First-principles data

When TaW$_5$ (Cmmm, orthorhombic) is calculated with r²SCAN, the frequency of the lowest Γ-point optical mode (negative values denote imaginary frequencies) is 152.6 cm-1.
When CaMgGe (P4/nmm) is calculated with r²SCAN, the frequency of the lowest Γ-point optical mode (negative values denote imaginary frequencies) is 113.1 cm-1.
When GaMgZr$_2$ (P4/mmm, tetragonal) is calculated with SG4, the frequency of the lowest Γ-point optical mode (negative values denote imaginary frequencies) is 149.3 cm-1.
When NiZn2Al6 (P-62m) is calculated with HISS, the frequency of the lowest Γ-point optical mode (negative values denote imaginary frequencies) is 88.36 cm-1.
When Ba$_2$LaNbO$_6$ (I4/m, tetragonal) (+0.8% uniaxial strain along [100]) is calculated with HSE06, the frequency of the lowest Γ-point optical mode (negative values denote imaginary frequencies) is -61.79 cm-1.
We ran r2SCAN+D4 on Cs3K2LiSb2 (R-3m) and found that its frequency of the lowest Γ-point optical mode (negative values denote imaginary frequencies) is 34.15 cm-1, its ε$_∞$ (isotropic average) is 5.870 and its directionally averaged long-wavelength refractive index is 2.423.
We ran PBEsol on NaS (C2/m, monoclinic) and found that its frequency of the lowest Γ-point optical mode (negative values denote imaginary frequencies) is 49.75 cm-1, its κ$_l$,avg (300 K) is 2.311 W/m·K and its isotropic average of the lattice thermal conductivity tensor at 300 K in the absence of isotopic disorder is 2.312 W/m·K.
We ran SevenNet-0 (machine-learned potential) on BaSr3Cl4I4 (I4mm) and found that its frequency of the lowest Γ-point optical mode (negative values denote imaginary frequencies) is 25.69 cm-1.
We ran MACE-MPA-0 (machine-learned potential) on PdPtScY (F$\bar{4}$3m, cubic) and found that its frequency of the lowest Γ-point optical mode (negative values denote imaginary frequencies) is 54.94 cm-1.
When FeZn$_5$ (R32, rhombohedral) is calculated with HSE06 (remark: not the ground state), the frequency of the lowest Γ-point optical mode (negative values denote imaginary frequencies) is -239.9 cm-1.
We ran r2SCAN+D4 on AlBGa$_2$P$_4$ (Amm2, orthorhombic) (-4.5% uniaxial strain along [010]) and found that its frequency of the lowest Γ-point optical mode (negative values denote imaginary frequencies) is 82.25 cm-1.
When InNZr$_2$ MAX phase (+1.5% biaxial strain in the (0001) plane, other dimensions held) is calculated with PBEsol, the frequency of the lowest Γ-point optical mode (negative values denote imaginary frequencies) is 63.95 cm-1.
We ran r2SCAN+D3(BJ)-ATM on Rb$_2$Se$_4$TaTl (I$\bar{4}$2m, tetragonal) and found that its frequency of the lowest Γ-point optical mode (negative values denote imaginary frequencies) is 37.04 cm-1, its ε$_∞$ (isotropic average) is 4.743, its directionally averaged long-wavelength refractive index is 2.178 and its optical birefringence (extraordinary minus ordinary) is 0.376.
We ran PBEsol on GaNi$_4$Sc (F$\bar{4}$3m, cubic) and found that its frequency of the lowest Γ-point optical mode (negative values denote imaginary frequencies) is 64.42 cm-1, its e-ph coupling constant is 0.478 and its 300 K electron mean free path is 2.608 nm.
We ran r²SCAN on CN (Pnnm, orthorhombic) (-0.5% uniaxial strain along [010]) and found that its frequency of the lowest Γ-point optical mode (negative values denote imaginary frequencies) is 295.1 cm-1.
When Cd$_3$Mg$_5$S$_6$Se$_2$ (P3m1, trigonal) is calculated with r²SCAN, the frequency of the lowest Γ-point optical mode (negative values denote imaginary frequencies) is 22.58 cm-1.
We ran PET-MAD-S 1.6 (machine-learned potential) on Al$_2$AsO$_8$P (Cmmm, orthorhombic) (+1.2% shear strain between [001] and [100]) and found that its frequency of the lowest Γ-point optical mode (negative values denote imaginary frequencies) is 196.6 cm-1.
When Bi$_6$Ca$_4$O$_{13}$ (Amm2, orthorhombic) (at 5 GPa) is calculated with r²SCAN, the frequency of the lowest Γ-point optical mode (negative values denote imaginary frequencies) is 53.88 cm-1.
When NaYS2 (I41/amd) is calculated with r²SCAN, the frequency of the lowest Γ-point optical mode (negative values denote imaginary frequencies) is 98.71 cm-1, the ε$_∞$ (isotropic average) is 5.101, the directionally averaged long-wavelength refractive index is 2.259 and the optical birefringence (extraordinary minus ordinary) is -0.040.
When Cu$_2$LiS$_4$Sb (I$\bar{4}$2m, tetragonal) (on the lattice of LiCu2BiS4) is calculated with r²SCAN, the frequency of the lowest Γ-point optical mode (negative values denote imaginary frequencies) is 78.25 cm-1.
We ran PBEsol on B1 CHf (+2% biaxial strain in the (111) plane) and found that its frequency of the lowest Γ-point optical mode (negative values denote imaginary frequencies) is 409.4 cm-1.
When AuLaO$_2$S (P2$_1$, monoclinic) is calculated with HSE06, the frequency of the lowest Γ-point optical mode (negative values denote imaginary frequencies) is 51.31 cm-1.
When CaNaP (F$\bar{4}$3m, cubic) is calculated with LDA, the frequency of the lowest Γ-point optical mode (negative values denote imaginary frequencies) is 205.4 cm-1.
When HgSe (P3221) is calculated with r²SCAN, the frequency of the lowest Γ-point optical mode (negative values denote imaginary frequencies) is 29.82 cm-1.